HSE06 predicts that the (010) face of monoclinic potassium manganese fluoride (KMnF<sub>4</sub>) (P2<sub>1</sub>/c) (11.5 Å thick film) has an EA of 3.4 eV.